First-principles data

Formula	Space group	Theory	Result
Ni7Ga3	C2/m	DFT (r2SCAN)	C46 5.8 GPa
YScAg4	P4/mmm	DFT (r2SCAN)	C11 112 GPa; C12 82.5 GPa; C13 67.9 GPa; C33 149 GPa; C44 42.0 GPa; C66 71.8 GPa